Mg1 Sc2 Sn1 (#123); HSE06; D(E) averaged from about 0.4 eV below to about 0.4 eV above E_F 0.739 states/eV per atom
CaMgCu (P4/nmm), (100) surface, 16.9 Å film; PBEsol; surface formation energy 0.83 J/m2
Ir1 Pt3 Si4 (#6), Ag_{Pt} (site 3 of 3), with 8.33% silver; r2SCAN; lattice constant a 5.533 Å; cell length b 3.589 Å; c lattice constant 6.007 Å; average distance from the impurity site to the 10 nearest atoms 2.690 Å; per-atom volume change ΔV/V_0 0.532 %
Co1 Ti1 (#63); r2SCAN+rVV10; cell volume per atom 12.9 Å^3/atom